| Crystal | Symmetry | Functional | Remark | Energy of formation [eV/atom] | experiment |
|---|---|---|---|---|---|
| C3Nb2Si3W4 | P3m1 | r²SCAN | - | -0.13 | - |
| CaCl6Pb2 | C2/m | r²SCAN+rVV10 | - | -1.87 | - |
| AlCeGaZn2 | Imm2 | r²SCAN | - | -0.50 | - |
| As2CuMn2O8 | P-1 | r²SCAN | - | -1.52 | - |
| sinoite (N2OSi2) | - | BLYP | doubtful: it includes the strain energy of another functional's geometry | -1.61 | formation enthalpy -925 kJ/mol, or -1.917 eV/atom (sinoite, 298.15 K) |
| CaNRhSi | P4/nmm | PBEsol | - | -1.11 | - |
| Pd2CuAs | Fm-3m | HSE06 | - | -0.36 | - |
| Ag2Na4PSb | Amm2 | PBEsol | - | -0.33 | - |
| AsIn6N2P2Sb | P1 | r²SCAN | - | -0.13 | - |
| AuCaGaLa | F-43m | LDA | - | -0.66 | - |
| AsAuGe | R3m | RPA@r²SCAN | - | 0.02 | - |
| O3Pt4S | I-42m | AM05 | doubtful: it includes the strain energy of another functional's geometry | -0.29 | - |
| As4Ga5N | Imm2 | HSE06 | - | -0.33 | - |
| Au2GeS4Zn | I-42m | r²SCAN-L | doubtful: it includes the strain energy of another functional's geometry | -0.27 | - |
| HfW2C3 | P-3m1 | HSE06 | doubtful: it includes the strain energy of another functional's geometry | -0.20 | - |
| CdIn2Se2Te2 | C2 | PBEsol | - | -0.42 | - |
| Ag2HgSe4Si | Pmn21 | PBEsol | - | -0.24 | - |
| P4ScY3 | Pm-3m | HSE06 | doubtful: it includes the strain energy of another functional's geometry | -1.78 | - |
| Nb2Ni2Y | I4/mmm | MACE-MPA-0 (machine-learned potential) | - | -0.16 | - |
| Ti4IrAu | P4/mmm | r²SCAN | - | -0.59 | - |
| AlKO4Si | I-4 | LDA | doubtful: it includes the strain energy of another functional's geometry | -3.02 | K2Al2Si2O8 (phase not stated): formation enthalpy -1013.4 kcal/mol, or -3.139 eV/atom (298 K) |
| Au3La2Si | Pmm2 | PET-OMAD-S (machine-learned potential) | doubtful: it relaxed to a cell whose proportions differ from the given one's by over 8% | -0.85 | - |
| Be2CdZn2Te5 | R3m | r²SCAN+SOC | - | -0.46 | - |
| GaIr3Lu2 | R-3m | HSE06 | doubtful: it includes the strain energy of another functional's geometry | -0.96 | - |
| CdHg3Se2STe | Cm | vdW-DF3-opt1 | - | -0.22 | - |
| Be3S2Se2Zn | R3m | WC | doubtful: it includes the strain energy of another functional's geometry | -0.86 | - |
| MgNSY | P4/mmm | r²SCAN | - | -1.61 | - |
| Ag3As4AuCa4 | Imm2 | r²SCAN | - | -0.90 | - |
| C2SiSnTi4 | P-6m2 | HSE06 | doubtful: it includes the strain energy of another functional's geometry | -0.87 | - |
| Na2ScAsS4 | P2/m | r²SCAN+D3(BJ)-ATM | - | -1.40 | - |
| Cr2Ga | I4/mmm | PBEsol | - | -0.06 | - |
| ZrTiPd2Cu2In2 | P-4m2 | SevenNet-0 (machine-learned potential) | - | -0.43 | - |